Calculated properties

gaseous Ni(NMe2)2, name: bis(dimethylamido)nickel
functional: CCSD(T)//ωB97X-D3(BJ)
remark: not checked against measurements
vertical detachment energy of the anion: 1.61 eV

gaseous MnCp(CO)(N2), name: carbonyl(cyclopentadienyl)(dinitrogen)manganese
functional: B2GP-PLYP-D3(BJ)//ωB97X-D3(BJ)
remark: not checked against measurements; spin-contaminated
vertical detachment energy of the anion: 0.68 eV

gaseous MnCp(CO)(PH3), name: carbonyl(cyclopentadienyl)(phosphine)manganese
functional: ωB97M-V//ωB97X-D3(BJ)
remark: not checked against measurements
vertical detachment energy of the anion: 0.82 eV

gaseous Fe(cod), name: (1,5-cyclooctadiene)iron
functional: ωB97M-V//ωB97X-D3(BJ)
remark: not checked against measurements; a ground state's spin is unsure; spin-contaminated; more diffuse functions might bind the anion more
vertical detachment energy of the anion: 0.12 eV

gaseous Cu(MeCp)2, name: bis(methylcyclopentadienyl)copper
functional: B2GP-PLYP-D3(BJ)//ωB97X-D3(BJ)
remark: not checked against measurements; the double hybrid and the other functionals disagree; an electronic state is unsure
vertical detachment energy of the anion: 3.68 eV

gaseous MoCl5(SH), name: pentachloro(sulfanyl)molybdenum
functional: CCSD(T)//ωB97X-D3(BJ)
remark: not checked against measurements; a large triples correction
vertical detachment energy of the anion: 4.64 eV